DFT results

Crystal  System  Theory  Remark  Result
bare Ru(0001)  band of the Ru-O stretch of O bonded to Mo and Ru (mixed with the Mo-Cl stretch of Cl bonded to Mo; the higher in wavenumber of 2 such; one mode per cell) at the reacting site before the step MoO2Cl* → MoO2* + Cl* (earlier: MoO2Cl2 dissociates at its bond to Cl), 1.0 nm² cell  DFT-PBEsol  not checked against measurements  surface-normal component of the infrared intensity per cell 17 km/mol
amorphous InGaZnO4 with 6.9 OH per nm²  band of the Ga-O stretch of OH bonded to Ga (one mode per cell) at the reacting site before the step O-H* + O-SiMe2(NMe2)* → (O)2SiMe2* + HNMe2 (earlier: SiMe2(NMe2)2 binds at O-H and loses NMe2 as HNMe2), 1.2 nm² cell  r2SCAN+rVV10  not checked against measurements; one small patch, and a learned potential made the glass  surface-normal component of the infrared intensity per cell 12 km/mol
α-cristobalite SiO2(101) with 4.9 single silanols per nm²  band of the bend of OH bonded to Si and Zn (one mode per cell) at the reacting site after the step Zn-O-H* + Hf(NMe2)4 → Zn-O-Hf(NMe2)3* + HNMe2 (earlier: ZnMe2 binds at O-H and loses Me as CH4, then H2O replaces the grafted group's Me with OH, releasing CH4), 1.6 nm² cell  DFT-PBEsol  not checked against measurements; the product may have lower forms; rough, from few k-points  integrated IR absorption intensity per cell, summed over both in-plane polarisations 120 km/mol
β-Si$_3$N$_4$(0001) functionalized with NH$_2$ at 6.0/nm² and NH at 6.0/nm²  band of the N-H stretch of NH bonded to Hf and N (one mode per cell) at the reacting site after the step N-HfCl3* + N2H4 → N-HfCl2(NHNH2)* + HCl (earlier: HfCl4 binds at N-H and loses Cl as HCl), cell area 1.5 nm²  rev-vdW-DF2  not checked against measurements; the product may have lower forms  surface-normal component of the infrared intensity per cell 0.0 km/mol
hydroxylated monoclinic HfO2(-111), with 2.3 terminal OH and 2.3 bridging OH per nm²  band of the C-H stretch of CH3 bonded to C (mixed with the C-H stretch of CH2 bonded to C and Ga; one mode per cell) at the reacting site after the step O-H* + GaEt3 → O-GaEt2* + C2H6, 1.3 nm² cell  rev-vdW-DF2  not checked against measurements; the product may have lower forms  surface-normal component of the infrared intensity per cell 31 km/mol
adsorbate-free wurtzite ZnO(10$\bar{1}$0)  band of the symmetric Hf-O stretch of O bonded to Hf and three Zn (mixed with the Zn-O stretch of O bonded to Hf and three Zn; one mode per cell) at the reacting site after the step HfCl4 → HfCl3* + Cl*, cell area 1.3 nm²  r2SCAN+rVV10  not checked against measurements; the product may have lower forms  surface-normal component of the infrared intensity per cell 50 km/mol
OH/H-terminated Si(100)-(2×1) (one of each per dimer, all OH on the same side of the dimer row)  band of the Mo-O stretch of O bonded to Mo and Si (mixed with the Si-O stretch of O bonded to Mo and Si; one mode per cell) at the reacting site before the step O-H* + O-MoO2Cl* → (O)2MoO2* + HCl (earlier: MoO2Cl2 binds at O-H and loses Cl as HCl), cell area 1.2 nm²  r2SCAN+rVV10  not checked against measurements  surface-normal component of the infrared intensity per cell 150 km/mol
bare Mo(110)  band of the in-plane vibration of H bonded to three Mo (mixed with the up-and-down vibration of H bonded to three Mo; the higher in wavenumber of 2 such; one mode per cell) at the reacting site before the step C5H5* + H* → CpH (earlier: CpH dissociates at a bond to H), 1.1 nm² cell  rev-vdW-DF2  not checked against measurements  surface-normal component of the infrared intensity per cell 0.2 km/mol